Computed values

With HISS, we obtain for cubic perovskite strontium ferrate(IV) a lowest optical phonon at the zone centre (negative if imaginary) of 171.4 cm⁻¹.

With HISS+SOC, we obtain for LaAgOS in Cmme a theoretical band gap of 2.92 eV.